Tl4SnSe4 (P21/c): theory against experiment

### Density
| source | value | notes |
|---|---|---|
| r2SCAN+rVV10 | 7.54 g/cm³ | calculated |
| measured | 7.56 g/cm³ | monoclinic, calculated from X-ray cell, X-ray density |

### Band gap
| source | value | notes |
|---|---|---|
| r2SCAN+rVV10 | 1.35 eV | calculated |
| HSE | 1.65 eV | calculated |
| measured | 1.5 eV | - |